Calculated properties

CCSD(T)//ωB97X-D3(BJ) run on gas-phase ion-pair formation e⁻ + TaCl2(NMe2) → TaCl2⁻ + NMe2⁺ + e⁻ (remark: not checked against measurements; a ground state's spin is unsure; the ion is taken intact, though it has a lower isomer) finished: thermochemical threshold at 0 K = 11.42 eV